Simulation summary

Crystal; Symmetry; Case; Method; Result
PtGe2; Fm-3m; -; DFT-LDA; lowest zone-centre optic mode frequency (negative when imaginary) 168.1 cm⁻¹
Pd7In; I4/mmm; uniaxial strain ∥ [100]: +3%, transverse dimensions constant; HSE06 hybrid DFT; lowest zone-centre optic mode frequency (negative when imaginary) 83.12 cm⁻¹
Mo2RuNi; Cmmm; -; DFT (PBEsol); "lowest zone-centre optic mode frequency (negative when imaginary) 82.41 cm⁻¹; EPC constant λ 0.441; electron MFP at 300 K 6.766 nm"
TaW2MoP4; Amm2; -; DFT (PBEsol); "lowest zone-centre optic mode frequency (negative when imaginary) 99.30 cm⁻¹; EPC constant λ 0.301; electron MFP at 300 K 8.210 nm"
BaCaMgTe3; Cmcm; -; DFT (PBEsol); "lowest zone-centre optic mode frequency (negative when imaginary) 24.67 cm⁻¹; mean high-frequency relative permittivity 6.883; n∞ (orientational average) 2.623"
Ga3AlN4; Cm; -; r2SCAN meta-GGA; lowest zone-centre optic mode frequency (negative when imaginary) 114.5 cm⁻¹
SnO2; P21/c; -; PET-OMat-S+D3(BJ) (machine-learned potential); lowest zone-centre optic mode frequency (negative when imaginary) -65.13 cm⁻¹
MnCu2Ga; Fm-3m; -; HSE06 hybrid DFT; lowest zone-centre optic mode frequency (negative when imaginary) 133.8 cm⁻¹
Hf2PSe2; R-3m; -; optB88-vdW; lowest zone-centre optic mode frequency (negative when imaginary) 77.01 cm⁻¹
RuTaO4; I41md; -; SevenNet-l3i5 (machine-learned potential); lowest zone-centre optic mode frequency (negative when imaginary) 105.3 cm⁻¹
BiAsSe3; R3m; under an applied pressure of 1 GPa; MACE-MPA-0+D3(BJ) (machine-learned potential); lowest zone-centre optic mode frequency (negative when imaginary) 57.25 cm⁻¹
Cs3KRb2Au3Br3; Cm; -; DFT (PBEsol); "lowest zone-centre optic mode frequency (negative when imaginary) 29.29 cm⁻¹; mean high-frequency relative permittivity 3.240; n∞ (orientational average) 1.800"